Simulation summary

With RPA@r2SCAN, we obtain for Au₄Ag₂ZnCd (#139) (remark: doubtful: the cell and its end members may not have kept one structure) a ΔE_mix vs. P4/mmm Au₂AgZn and P4/mmm Au₂AgCd of 28.02 meV per atom.